crystal & theory & remark & activation barrier from the adsorbed reactant [eV] \\
\hline
CH* + OH* formation from CHOH* on the (10-11) plane of ε-TaN with a terminating N layer & rev-vdW-DF2 & this method missed its lab check & 0.01 \\
surface reaction CCHCHCHO_ads → CCHCHCO_ads + H_ads on single-crystal W(110) & optB88-vdW//rev-vdW-DF2 & the same calculation in rev-vdW-DF2 missed its lab check & 0.44 \\